Simulation summary

one Ca atom on free-standing graphene with a four-atom hole (one C and its three neighbours) whose 6 rim atoms each carry one H / HSE06+rVV10 on r2SCAN+rVV10 geometries (remark: the same calculation in r2SCAN+rVV10 missed its lab check) / maximum binding energy over all sites, relative to the free atom (positive = bound) 2.19 eV / transition-state energy relative to the isolated atom, for passage through the sheet -1.70 eV / energy at the global minimum site vs. adatom on the pristine sheet -1.29 eV / transition-state energy for passing through the sheet, relative to an adatom on the pristine sheet -0.80 eV
the reaction AlClI* → AlCl* + I* on Al/Ir-terminated IrAl(110) / RPBE//rev-vdW-DF2 (remark: this method puts whole depositions too far uphill) / reaction energy for separately adsorbed reactants and products -0.47 eV
ZrSi (Cmcm), Zr vacancy / r2SCAN + transition-state theory with r2SCAN vibrations (remark: this method missed its lab check on diffusion in compounds; a lower path may exist) / log10 of the defect diffusion coefficient along the c axis in cm²/s at 300 °C -30.4
Ir(CO)₃* on Ir(211) / rev-vdW-DF2 (remark: this method missed its lab check) / formation energy referenced to solid Ir and gas-phase CH₄, H₂O and H₂ 2.45 eV
m-phase HfO₂ (P21/c) containing yttrium at 6.25% and tantalum at 6.25% of all cations, clamped to the polar phase's (001) plane at -2% biaxial strain, in its own lowest orientation, one quasi-random Hf28Y2Ta2O64 cell / r²SCAN (remark: not checked against measurements) / one third of the trace of the static dielectric tensor at fixed strain 17.4 / strain-clamped static relative permittivity normal to the film, longest cell axis out of plane and unique twofold axis in plane 14.9 / mean optical dielectric constant 4.61 / minimum principal value of the static relative permittivity tensor at fixed strain 14.4 / intermediate principal component of the static permittivity tensor (clamped) 18.5 / highest principal static k value at fixed strain 19.2
GaI₃ on hydroxylated α-cristobalite SiO₂(101) with 4.9 Q3 silanols per nm², coverage 0.61 per nm², intact / rev-vdW-DF2//r2SCAN+rVV10 (remark: the same calculation in r2SCAN+rVV10 missed its lab check; counts from the monomer, though the vapour can be largely dimers) / adsorption energy E_ads (negative = exothermic) -0.95 eV
gas-phase reaction Ru(thd)3 → Ru(thd)2 + thd, thd: 2,2,6,6-tetramethyl-3,5-heptanedionato / a collision-limit estimate on ωB97M(2)//PBE0-D3(BJ) (remark: not checked against measurements) / upper bound on log10(k∞/s⁻¹) at 200 °C -18.6 / upper bound on log10(k∞/s⁻¹) at 300 °C -11.4 / upper bound on log10(k∞/s⁻¹) at 400 °C -6.3
gas-phase electron-impact dissociative ionization Mo(CO)(NH₃) + e⁻ → NH₃⁺ + Mo(CO) + 2e⁻ / r2SCAN-D4//ωB97X-D3(BJ) (remark: not checked against measurements) / thermochemical threshold Eth(0 K) 11.08 eV
bare Si(100) slab with p(2×2) dimer buckling, surface Si atom (bonded to H and 3 Si; 0.3 Å below the adsorbate-free surface's top heavy atom) beside reacted AsH3 (split into AsH2 (on Si) and H (on Si)), coverage 0.85 per nm² / HSE06 ΔSCF on r2SCAN+rVV10 geometries (remark: its lab check passed, but had no case like this; other products may be lower) / Si 2p3/2 BE (vs. E_vac of the adsorbate-free surface, one-point calibration to experiment) 104.69 eV / binding energy offset of the silicon 2p3/2 photoemission peak from the substrate's own peak 0.40 eV
Σ33 (441)[1-10] symmetric tilt grain boundary in rock-salt MgO / r²SCAN (remark: from thin grains and few k-points, so it can be tenths of an eV off) / highest occupied state energy referenced to the bulk valence-band maximum 1.05 eV / lowest empty level relative to the bulk CBM -1.20 eV
gaseous MoC4F6O4 in the saturated vapor over solid Mo2(O2CCF3)4, molecular crystal, space group P-1, 1 formula unit per primitive cell / r2SCAN-D4//rev-vdW-DF2 (remark: the same calculation in rev-vdW-DF2 missed its lab check on differences between like compounds; melting and decomposition are ignored; this method overstates metal-organics' vapor pressures, on average over tenfold; a very soft mode may overstate the entropy and pressure) / mole fraction at the temperature giving a vapor pressure of 1 Torr 7.1e-27
elementary step SiF₃N(CH₃)₂* → N(CH₃)₂* + SiF₃* over the Si termination of hexagonal MoSi₂(101̄1) / harmonic transition-state theory on RPBE//rev-vdW-DF2 (remark: the saddle is mainly another motion than the bond's breaking; the reactant is unbound in this method, so this means little) / decadic logarithm of the forward rate coefficient in s⁻¹ at 200 °C 2.2 / decadic logarithm of the forward rate coefficient in s⁻¹ at 300 °C 3.7 / decadic logarithm of the forward rate coefficient in s⁻¹ at 400 °C 4.8
(0001)-oriented β-Si₃N₄ with 6.0 NH₂ and 6.0 NH surface species per nm², gain peak (mostly the bend of NH bonded to two Si; the 3rd highest in wavenumber of 3 such) in the infrared difference spectrum (after less before, reacting groups only, field normal to the surface, 20 cm-1 line width) of the step N-H* + SiH2I2 → N-SiH2I* + HI, 1.5 nm² cell / r2SCAN+rVV10 (remark: not checked against measurements; the product may have lower forms) / per-cell gain in infrared absorption intensity, given as that of one equally tall line 9.6 km/mol
Ti3AlC2 (P63/mmc) / TASK (remark: not checked against measurements) / ρ₀λ product along a (constant mean free path approximation) 15.0 ×10⁻¹⁶ Ω m² / product of bulk resistivity and electron mean free path for current along c, with constant mean free path 68.4 ×10⁻¹⁶ Ω m² / directionally averaged resistivity–mean free path product, constant-λ approximation 20.3 ×10⁻¹⁶ Ω m²
slab model of the orthorhombic Pca21 Hf₀.₅Zr₀.₅O₂ (110) surface (free-standing, 8 cation layers), polar axis c, Hf and Zr in alternate planes, with 1 × (O replaced by 2 F) on each face per 37 Å² cell / LDA on r2SCAN+rVV10 geometries (remark: not checked against measurements) / surface energy (mean of both faces, relative to the crystal and free HF and H2O at 0 K) 0.5 J/m^2 / ΔE vs. bulk m-phase (P21/c) and free HF and H₂O at 0 K 175.4 meV per cation / polymorph energy of the bulk from which the slab was cut, measured from the monoclinic (P21/c) bulk 43.9 meV per cation / reaction energy relative to the bare film per O replaced by 2 F, consuming HF and releasing H₂O (negative if favorable) -3.047 eV / absolute difference in E_vac between the top and bottom surfaces 0.00 eV
one Mo atom on free-standing pristine monolayer 1H-WSe2, at 2% biaxial tension / rev-vdW-DF2 on r2SCAN+rVV10 geometries (remark: not checked against measurements; the top is a crossing of two electronic states; assumes that the spin changes freely) / through-sheet diffusion barrier from the deepest site 2.13 eV
CH2C(CH2)NC adsorbed on Ni/Si-terminated NiSi(111) / rev-vdW-DF2 (remark: this method missed its lab check) / ΔEf (vs. CH₄(g), NH₃(g), H₂(g)) 4.68 eV
gaseous Y(NH2), name: amidoyttrium / ωB97M-V without VV10//ωB97X-D3(BJ) / magnitude of the dipole moment 0.09 D
amorphous oxide with a metal composition of In:Ga:Zn = 1:2:1, Ga atom (neighbours O at 1.84, 1.91, 1.91 and 1.92 Å; nearest metal In at 3.06 Å; 4.52 Å from the defect) at an O vacancy (charge +1; the missing O was bonded to 1 In, 1 Ga and 1 Zn; nearest metals In at 1.9 Å, Zn at 2.0 Å, Ga at 2.7 Å, Zn at 3.4 Å and Ga at 3.5 Å) / r²SCAN (remark: not checked against measurements; a learned potential made the glass; it may ionize in a larger cell; this method's Ga and In couplings were 30 to 70% too small in two measured radicals; the isotropic part lacks core polarization; this form is never the stable one in HSE06) / isotropic hyperfine coupling a_iso of gallium-69 77.7 MHz / smallest-magnitude ⁶⁹Ga A-tensor principal value 76.7 MHz / ⁶⁹Ga hyperfine coupling Ayy (intermediate-magnitude principal value) 77.0 MHz / ⁶⁹Ga hyperfine coupling Azz (largest-magnitude principal value) 79.6 MHz
zinc-blende BP (F-43m), Ge on B's site, charge +1, no free-carrier scattering, 1e20 defects/cm³ / HSE06 (partly with r2SCAN force constants) + T-matrix and Boltzmann transport (remark: the same calculation in r2SCAN missed its lab check on dopants that give free carriers; from a small supercell, whose images affect the defect strongly) / κL (300 K, defect mass perturbation only) 186 W/m·K / phonon thermal conductivity at 300 K with defect-induced force-constant changes but no mass difference 376 W/m·K
BH₂F(ads) → BHF(ads) + H(ads) on the Rh(211) surface / rev-vdW-DF2 (remark: this method missed its lab check; further bonds break past the saddle; the top lies below the separated reactants or products) / forward activation barrier from the adsorbed reactant 0.03 eV / TS energy vs. gas-phase reactant -2.05 eV
4H-carborundum, interstitial Pd / r2SCAN with HSE06 band edges (remark: a lower state may be missing; less sure for a partly filled d or f shell; the host's gap may be too narrow) / trap level Et − Ev (2+/+) 0.35 eV / trap depth Ec − Et (2+/+) 2.79 eV / trap level Et − Ev (+/0) 1.11 eV / trap depth Ec − Et (+/0) 2.03 eV
Mg and Zr co-doped wurtzite GaN (8.33% and 8.33% of cation sites, respectively), (0001) film at -2% biaxial strain, one quasi-random Ga40Mg4Zr4N48 cell / LDA (remark: not checked against measurements) / a lattice parameter 3.143 Å / lattice constant c 5.225 Å
regular Ge-Ge bond near the nitrogen-incorporated GeO₂/Ge(001) interface, 1.1 Å into the Ge from interface 2, total charge 0, reaction: among the atoms of Ge-Ge + H2O, a step that breaks Ge-Ge and O-H and forms Ge-H and Ge-H / r2SCAN+rVV10 (remark: one path at one site in one model; not checked against measurements) / reaction energy (negative = exothermic) 0.92 eV